{"compound": "Nb₂Au₄TlKS₈", "space_group": "Pm", "method": "hybrid DFT (HSE06)", "volume [A^3/atom]": 28.2}
{"compound": "ZrHf₄S₆Se₄", "space_group": "P3m1", "method": "rVV10", "volume [A^3/atom]": 24.0}
{"compound": "Sn₃SSe₃Te₂", "space_group": "P3m1", "method": "HSE06+D3(BJ)", "volume [A^3/atom]": 25.8}
{"compound": "AlAg₂", "space_group": "Cmcm", "method": "hybrid DFT (HSE06)", "volume [A^3/atom]": 16.7}
{"compound": "In₂TeS₄", "space_group": "C2/m", "method": "rVV10", "volume [A^3/atom]": 26.7}
{"compound": "HfCo₂Si₂", "space_group": "I4/mmm", "method": "HISS", "volume [A^3/atom]": 12.8}
{"compound": "In4N3P", "space_group": "Cm", "method": "GFN1-xTB (tight binding)", "volume [A^3/atom]": 19.6}
{"compound": "HfCu₄Te₄", "space_group": "I4̄2m", "method": "PET-OMAD-S (machine-learned potential)", "volume [A^3/atom]": 24.0}